Simulation summary

We ran HSE06 on Zr3PtAl3Ge2 [P-62m] (remark: doubtful: it includes the strain energy of another functional's geometry) and found that its E_form is -0.85 eV/atom. We ran r²SCAN on HfZr2CN2 [Immm] and found that its bulk resistivity at room temperature is 13.0 μΩ cm.